Simulation summary

vdW-DF-C09 gives a slab model of the (010) surface of SrCaGa2 (film thickness ~8 Å, plane indexed on the ordered lattice, Ba replacing the outermost Ca atoms) a near-Fermi-level density of states (DOS, window half-width ≈ 0.2 eV) of 0.704 states/eV per atom.

WC gives the (100) surface of CaInAs (P4/nmm) (12.5 Å film) a near-Fermi-level density of states (DOS, window half-width ≈ 0.2 eV) of 0.299 states/eV per atom.

LDA gives the (110) surface of Sc5RhAu4 (P4/mmm) (7.0 Å film) a near-Fermi-level density of states (DOS, window half-width ≈ 0.2 eV) of 0.884 states/eV per atom.

PBEsol predicts that the Ba2La4As3N2(101) surface (I4/mmm) (film thickness 14.3 Å) has a near-Fermi-level density of states (DOS, window half-width ≈ 0.2 eV) of 0.271 states/eV per atom.